Task: estimate the r²SCAN result for K5PO4F2 in Amm2, No. 38.
Answer: energy above hull 50 meV/atom, cohesive energy 4.25 eV/atom and density 2.55 g/cm³

Q: What does r²SCAN give for Pd6BaSi4 in P-6m2, No. 187?
A: The mean Bader basin volume (Ba) is 21.9 Å³, the mean Bader basin volume (Pd) is 17.2 Å³ and the mean Bader basin volume (Si) is 13.3 Å³.